compound	case	method	remark	defect formation energy in charge state -1 [eV]
H interstitial near the amorphous Al2O3/amorphous SiO2 interface	on the a-SiO2 side, 1.5 Å from interface 2, bonds: 1 O at charge +1, 1 Al at charge -1, Fermi level at the valence band maximum of a-Al2O3, chemical potential from H2 molecules	HSE06	one site in one model; its depth differs with its charge; not checked against measurements	4.21